Calculated properties

Q: What does DFT (PBEsol) give for Cu2BiO3 (P21/c)?
A: The average DOS within approximately ±0.4 eV of the Fermi level is 0.424 states/eV per atom, the arithmetic mean of the Voigt and Reuss shear moduli is 21.93 GPa, the VRH Young's modulus is 61.59 GPa, the ν<sub>VRH</sub> is 0.404, the longitudinal sound speed in the polycrystalline material is 4.127 km/s and the aggregate shear-wave velocity V<sub>S</sub> is 1.655 km/s.

Task: estimate the DFT-LDA result for a Mo substitutional on Cu (MoCu) in Cu<sub>3</sub>AsS<sub>4</sub> (#215) (1 out of 12).
Answer: average DOS within approximately ±0.4 eV of the Fermi level 0.353 states/eV per atom